First-principles data

DFT (r2SCAN) predicts that the Ta-Ru-Au compound TaRuAu [I4mm, #107] has a unit cell dimension a of 3.310 Å, a unit-cell edge length c of 8.939 Å, a density ρ of 16.24 g/cm3, a mean nearest-neighbor separation of 2.699 Å and a minimum nearest-neighbour distance of 2.641 Å.
DFT (r2SCAN) predicts that the point defect Al_Ge (next to 1 Ge, 1 Si and 2 Sn) in ordered Sn₀.₃Ge₀.₃Si₀.₄ [Cm, #8] (substitution level 1/9) has a unit cell dimension a of 13.78 Å, a cell length b of 4.082 Å, a unit-cell edge length c of 10.16 Å, a mean dopant-site bond length (CN = 4) of 2.544 Å and a volume change per atom of 0.224 %.
DFT (r2SCAN) gives the point defect Cl_O in calcium zirconium oxide CaZrO₃ [R3̄, #148] (substitution level 1/18) a unit cell dimension a of 5.606 Å, a unit-cell edge length c of 15.60 Å, a mean dopant-site bond length (CN = 4) of 2.676 Å and a volume change per atom of 3.748 %.
DFT (r2SCAN) predicts that the Ag-Cu compound Ag₃Cu₂ [I4/mmm, #139] has a unit cell dimension a of 2.837 Å, a unit-cell edge length c of 18.57 Å, a density ρ of 10.01 g/cm3, a mean nearest-neighbor separation of 2.633 Å and a minimum nearest-neighbour distance of 2.467 Å.
DFT (r2SCAN) gives the point defect Hf_Nb (site 1 of 2) in Ta-Nb-W-Co compound TaNb₂WCo₁₂ [P3m1, #156] (substitution level 1/6) a unit cell dimension a of 5.107 Å, a unit-cell edge length c of 8.212 Å, a mean dopant-site bond length (CN = 12) of 2.600 Å and a volume change per atom of 0.445 %.
DFT (r2SCAN) predicts that the point defect Fe_Al in niobium aluminum carbide Nb₄AlC₃ [P6₃/mmc, #194] (doped with 16.7% iron) has a unit cell dimension a of 3.141 Å, a unit-cell edge length c of 24.27 Å, a mean dopant-site bond length (CN = 12) of 3.010 Å and a volume change per atom of -0.150 %.
DFT (r2SCAN) predicts that BaLaFeBiO₆ [Cm, #8] has a unit cell dimension a of 10.06 Å, a cell length b of 5.870 Å and a unit-cell edge length c of 5.890 Å.
DFT (r2SCAN) predicts that the point defect Fe_B in cubic BAs [F4̄3m, #216] (substitution level 1/27) has a unit cell dimension a of 4.807 Å, a mean dopant-site bond length (CN = 4) of 2.215 Å and a volume change per atom of 1.438 %.